Simulation summary

| crystal | symmetry | case | method | minimum of the magnetic-ion character at the VBM and at the CBM (DMFT, 0 if gapless or if the gap is set by a wide band) [%] |
|---|---|---|---|---|
| MnCo4Al3 | Pmmm | j: 0.6, double counting: fixed, bands: r2scan, kelvin: 600 | r2SCAN+DMFT at 600 K with J = 0.6 eV and a fixed double counting | 0.00 |